Computed values

When an In atom (bonded to 4 O at 2.06 to 2.09 Å) in underdense amorphous InGaZnO4 of density 4.75 g/cm³ (defect-free, melt-quenched sample 8) is calculated with r2SCAN with semicore states (remark: such values missed their lab check, which had only other elements; a learned potential made the glass), the C_Q(¹¹⁵In) is 358 MHz.